We ran DD-PBE0 on HSE06 geometries on Cu on Zn's site in wurtzite ZnO (space group P63mc) (charge +1, spin 1, about C1 symmetry, nucleus: Zn with 4 O at 1.95 to 2.05 Å, 3.22 Å from the atom with the most spin) and found that its ⁶⁷Zn electric quadrupole coupling e²qQ/h is 15.9 MHz and its Voronoi atomic spin population ρ is 0.004 electrons.